LiZnPS4 (I-4, #82), -3% biaxial strain in the (001) plane / SevenNet-l3i5 (machine-learned potential) / energy relative to the unstrained cell: 3.603 meV/atom / mean in-plane stress, positive in tension: -0.864 GPa
zinc-blende GaAs (F-43m), +1.5% biaxial strain in the (001) plane, other dimensions held / PET-OMat-S (machine-learned potential) / energy relative to the unstrained cell: 4.360 meV/atom / mean in-plane stress, positive in tension: 1.899 GPa
antiperovskite Fe2Ni2N (P4/mmm, #123), -1.2% biaxial strain in the (001) plane / MACE-MPA-0 (machine-learned potential) / energy relative to the unstrained cell: 2.137 meV/atom / mean in-plane stress, positive in tension: -2.814 GPa
Pb3Ge2Te5 (R-3m, #166), -1% biaxial strain in the (10-10) plane / PET-OMat-S (machine-learned potential) / energy relative to the unstrained cell: 1.374 meV/atom / mean in-plane stress, positive in tension: -0.706 GPa
CaMg2Sb2 (P-3m1, #164), +2.4% uniaxial strain along [1-100], other dimensions held / MACE-MPA-0+D3(BJ) (machine-learned potential) / energy relative to the unstrained cell: 3.868 meV/atom / uniaxial stress, positive in tension: 1.824 GPa
IrSi2 (Fm-3m, #225), -1.2% uniaxial strain along [001] / PET-OMAD-S (machine-learned potential) / energy relative to the unstrained cell: 0.491 meV/atom / uniaxial stress, positive in tension: -0.948 GPa
Li3Te4TaO12 (P1, #1), -2.25% biaxial strain in the (001) plane / SevenNet-0 (machine-learned potential) / energy relative to the unstrained cell: 1.764 meV/atom / mean in-plane stress, positive in tension: -0.893 GPa
Zn5S2Se2Te (R3m, #160), +1.6% biaxial strain in the (0001) plane, other dimensions held / DFT-PBEsol / energy relative to the unstrained cell: 4.708 meV/atom / mean in-plane stress, positive in tension: 2.270 GPa
In3GaSe3S (P3m1), +1.5% biaxial strain in the (0001) plane / PBE+D3(BJ) / energy relative to the unstrained cell: 2.904 meV/atom / mean in-plane stress, positive in tension: 1.244 GPa
Ta3Nb3Si4 (Amm2, #38), +1.6% biaxial strain in the (001) plane / PET-OMat-S (machine-learned potential) / energy relative to the unstrained cell: 8.236 meV/atom / mean in-plane stress, positive in tension: 5.069 GPa
Na3BaLuSe4 (P-43m, #215), +1.5% uniaxial strain along [001], other dimensions held / PET-MAD-S 1.6 (machine-learned potential) / energy relative to the unstrained cell: 0.966 meV/atom / uniaxial stress, positive in tension: 0.620 GPa
Pb3ZrTi2O9 (Pmm2, #25), +2% biaxial strain in the (001) plane, other dimensions held / DFT-r2SCAN / energy relative to the unstrained cell: 9.773 meV/atom / mean in-plane stress, positive in tension: 5.878 GPa